According to r2SCAN, orthorhombic Ca$_{2}$BiVO$_{6}$ (Cmc2$_{1}$) has a net magnetic moment of 0.00 μB/atom. At the r2SCAN+D4 level, rhombohedral Sb$_{9}$Te (R$\bar{3}$m) shows a net magnetic moment of 0.00 μB/atom. At the r2SCAN level, the orthorhombic Sc$_{3}$CO$_{2}$(010) surface (Immm) shows a surface energy of 1.70 J/m2. At the HSE06 level, cubic KMg$_{4}$Te$_{4}$I (P2$_{1}$3) shows a calculated band gap of 3.12 eV. According to r2SCAN, orthorhombic FeNiPt (Pnma) has a density of 13.38 g/cm³, an energy above competing phases of 47 meV/atom, a cohesive energy of 5.23 eV/atom and a states at Fermi level of 0.56 per eV per atom. At the HSE06 level, HfW2O8 (C2/m) shows a calculated least direct gap of 4.90 eV. At the r2SCAN level, NiAs-type VP (P63/mmc) shows a net magnetic moment of 0.00 μB/atom. According to r2SCAN, the (112) surface of Sr2CaMoO6 (P21/c) has a surface energy of 1.04 J/m2. At the r2SCAN level, trigonal Ba$_{2}$SrNiNb$_{2}$O$_{9}$ (P$\bar{3}$m1) shows a density of 6.26 g/cm³, an energy above competing phases of 5 meV/atom and a cohesive energy of 6.22 eV/atom. At the HSE06 level, orthorhombic Tl$_{8}$RuP$_{7}$O$_{16}$F$_{16}$ (Amm2) shows a calculated band gap of 2.87 eV. According to r2SCAN+rVV10, (NH4)4Rb4NaCd6InF24 (P-1) has a volume of 11.8 Å³/atom. At the r2SCAN level, the tetragonal Ti$_{3}$Cu$_{4}$Sn$_{4}$(001) surface (I$\bar{4}$2m) (remark: may be polar) shows a surface energy of 1.35 J/m2. At the r2SCAN level, tetragonal LiCa$_{2}$YO$_{4}$ (I4$_{1}$/amd) shows a formation energy of -3.15 eV/atom. According to r2SCAN, a neutral oxygen vacancy (V$_{\mathrm{O}}$) in triclinic TaNb$_{38}$O$_{40}$ (P1) (μ_O at the O-rich limit) has a formation energy of 2.56 eV. According to r2SCAN, the (010) PrRu2B2 surface (Fddd, no. 70) has a surface energy of 2.04 J/m2. At the r2SCAN level, tetragonal Mg$_{5}$CdSn$_{6}$As$_{12}$ (I$\bar{4}$) shows a volume of 27.7 Å³/atom. According to r2SCAN+U, tetragonal Ti$_{5}$IrO$_{12}$ (I4$_{1}$md) has a volume of 10.5 Å³/atom. At the HSEsol level, orthorhombic KGd$_{3}$O$_{2}$NI$_{3}$ (Fmmm) shows a net magnetic moment of 0.00 μB/atom. At the the study of adsorption in HSE06 (starting from r2SCAN's structures) level, the rhombohedral LiTi$_{2}$Ta$_{2}$N$_{5}$(0001) surface (R$\bar{3}$m) shows an adsorption energy of Cl by HSE06 of -0.67 eV. As measured, V2O5 (Pmmn) has a cohesive energy of 5.56 eV per atom. As measured, V2O5 (orthorhombic, Pmmn) has a density of 3.36 g/cm³. According to r2SCAN, zeta-V$_{2}$O$_{5}$ has a density of 3.46 g/cm³, an energy above competing phases of 35 meV/atom and a cohesive energy of 5.81 eV/atom. According to HSE06, hexagonal K$_{3}$DyMgHfO$_{6}$ (P6$_{3}$22) has a volume of 14.4 Å³/atom. According to r2SCAN, monoclinic MnIr$_{2}$ (Cm) has a largest atomic moment of 3.70 μB, a magnetisation of 0.00 T, a size of the spin polarisation at Fermi level of 0.00 % and a lead of parallel spins over the best other order of -328 meV per magnetic atom. According to r2SCAN, Pd3Hg2Se (Cmcm) has a calculated band gap of 0.00 eV. At the r2SCAN level, orthorhombic GeSi$_{2}$C$_{3}$ (Cmc2$_{1}$) shows a formation energy of -0.07 eV/atom.